First-principles data

transition-state theory on rev-vdW-DF2//r2SCAN+rVV10 run on amorphous SiO2 with 4.1 OH per nm², RuO4 adsorbed on a full inhibitor layer of methanesulfonic acid (bound by MeSO3H + OH* → CH3SO3* + H2O; 3.4 per nm²), less one molecule per cell,, 1.45 nm² cell, gas at 10 Pa (remark: not checked against measurements; one patch of a glass that a learned potential made; the slab has a lower form; with estimated vibrations) finished: log10 of the equilibrium fractional coverage by the intact molecule at 250 °C, ignoring reactions = -7.6
CCSD(T) with measured sublimation enthalpies run on reaction MoCp(CO)2(NO)(g) + 14/5 CH3OH(g) → Mo(s) + 3/5 CpH(g) + 29/5 HCHO(g) + HCN(g) finished: ΔH_rxn(298 K) = 3.64 eV
r2SCAN+rVV10 run on oxygen adatom on the clean Cu2O (111) surface, coverage 0.81 per nm² (remark: not checked against measurements; the gap nearly closes, so it's sensitive to the cell and method; the surface is metastable, as it has a lower form; a bond of the surface opens) finished: adsorption energy (negative if bound) = -4.17 eV, E_ad referenced to 0.5 O2 = -1.34 eV
HSE06 on r2SCAN geometries run on low-density amorphous structure of InGaZnO4 at 5.24 grams per cubic centimetre, O atom (bonded to 2 In and 1 Zn; 3.38 Å from the defect) at an O vacancy holding one H (charge +1; as H on metal; the missing O was bonded to 2 Ga and 1 Zn; nearest metals Ga at 1.8 Å, Ga at 1.9 Å, Zn at 2.6 Å, Zn at 3.0 Å and Zn at 3.2 Å) (remark: such values missed their lab check; a learned potential made the glass) finished: C_Q(¹⁷O) = -3.19 MHz